DFT results

Crystal	Symmetry	Case	Method	Remark	Result
BiSbSeTe2	C2/m	-	PET-MAD-S 1.6+D3(BJ) (machine-learned potential)	-	shear modulus (Hill average) 19.88 GPa; Young's modulus (Hill average) 50.09 GPa
(110)-oriented VN surface	F-43m	10.8 Å thick film	r2SCAN+rVV10	doubtful: it includes the strain energy of another functional's geometry	surface energy 1.83 J/m2
(110)-oriented NiAg surface	Pm-3m	8.5 Å thick film	DFT-PBE	-	net magnetic moment 0.20 μB/atom
(0001)-oriented phenacite-type Ge3N4 surface	-	4.6 Å thick film	hybrid DFT (HSE06)	-	ionization energy 6.80 eV